| formula | space group | system | method | remark | Φ [eV] |
|---|---|---|---|---|---|
| Cu | No. 225 | unsupported nanowire of diameter 0.57 nm with its axis along [111], made, 14 atoms per repeat | PBEsol on rescaled r2SCAN geometries | this method missed its lab check on elements' work functions | 4.32 |